Simulation summary

free-standing (011)-oriented film of polar orthorhombic HfO2 (Pmn21, 2 cation layers thick), indexed using lattice constants 3.4 × 5.1 × 3.8 Å, uncoated, each face named for its polarity prior to relaxation
functional: r²SCAN+rVV10
remark: this method missed its lab check; the film left that phase as it relaxed, and what it became depends on the search
expansion (+) or contraction (−) of the 1–2 cation layer spacing relative to bulk (numbering starts at the face the polarization points toward): 3.7 %